Calculated properties

r²SCAN+U gives Ba₂Cu₅F₁₄ in C2/c a largest sphere-integrated spin magnetic moment of 0.80 Bohr magnetons and an energy change from the most favourable altermagnetic order to the most favourable competing order of -2.9 meV per magnetic atom. r²SCAN+U predicts that NaNi(SO₄)₂ in P3̄ has a largest sphere-integrated spin magnetic moment of 1.40 Bohr magnetons. r²SCAN+U+rVV10 gives KCaFeBr₅ in C2/c a largest sphere-integrated spin magnetic moment of 3.56 Bohr magnetons. r²SCAN+rVV10 predicts that Tl3CeY2Te6 in C2/m has a largest sphere-integrated spin magnetic moment of 1.05 Bohr magnetons. r²SCAN+U gives CrVO₃ in R3̄ a largest sphere-integrated spin magnetic moment of 2.41 Bohr magnetons. r²SCAN+U+rVV10 gives Na₃Li₃MnI₈ in R3̄m a largest sphere-integrated spin magnetic moment of 4.65 Bohr magnetons. r2SCAN meta-GGA gives CrMo₂S₄ in C2/c a largest sphere-integrated spin magnetic moment of 3.22 Bohr magnetons. r2SCAN meta-GGA gives Ti₃VIn₂N₂ in P3m1 a largest sphere-integrated spin magnetic moment of 1.01 Bohr magnetons. r2SCAN meta-GGA gives VZn₂ in I4/mmm a largest sphere-integrated spin magnetic moment of 1.62 Bohr magnetons. r²SCAN+U predicts that NaYbMnO3 in Cmcm has a largest sphere-integrated spin magnetic moment of 3.71 Bohr magnetons and an energy change from the most favourable altermagnetic order to the most favourable competing order of -29 meV per magnetic atom. r2SCAN meta-GGA gives VInSn₄ in P4/mcc a largest sphere-integrated spin magnetic moment of 1.79 Bohr magnetons. r²SCAN+U predicts that Mn6O7F5 in P1 has a largest sphere-integrated spin magnetic moment of 3.34 Bohr magnetons. r²SCAN+U+rVV10 gives K₃AgCu₂Br₈ in P3̄m1 a largest sphere-integrated spin magnetic moment of 0.14 Bohr magnetons. r²SCAN+U+rVV10 gives Fe(CO3)2 in P-3 a largest sphere-integrated spin magnetic moment of 3.91 Bohr magnetons. r2SCAN meta-GGA gives MgTi2CoIr2Ga2 in P-4m2 a largest sphere-integrated spin magnetic moment of 1.63 Bohr magnetons. r2SCAN meta-GGA predicts that Fr₂RbAgF₆ in Fm3̄m has a largest sphere-integrated spin magnetic moment of 0.96 Bohr magnetons.